{"compound": "gaseous LaH(vinyl)2", "system": "name: hydridodivinyllanthanum", "method": "ωB97X-D3(BJ)", "distance from central La to ligand H [Å]": 2.152, "distance from central La to ligand C [Å]": 2.451, "angle subtended at La by two C atoms [degrees]": 115, "bond angle ∠(C–La–H) [degrees]": 113}
{"compound": "gaseous LaH2(OH)⁻", "system": "doublet, anion of: dihydrido(hydroxo)lanthanum", "method": "ωB97X-D3(BJ)", "distance from central La to ligand H [Å]": 2.227, "La–O separation [Å]": 2.189, "angle subtended at La by two H atoms [degrees]": 109, "bond angle ∠(H–La–O) [degrees]": 108}
{"compound": "gaseous LaH(NHMe)2⁻", "system": "doublet, anion of: hydridobis(methylamido)lanthanum", "method": "ωB97X-D3(BJ)", "distance from central La to ligand H [Å]": 2.241, "distance from central La to ligand N [Å]": 2.323, "narrowest H–La–N angle [degrees]": 109, "largest H–La–N bond angle [degrees]": 113, "angle subtended at La by two N atoms [degrees]": 108}
{"compound": "gaseous LaHCl2", "method": "PBE0-D3(BJ)", "r(La-H) between the central atom and the ligand [Å]": 2.079, "r(La-Cl) between the central atom and the ligand [Å]": 2.572, "IAO net atomic charge on the central lanthanum atom [e]": 1.14, "q(La) of the central atom from Bader analysis [e]": 2.03}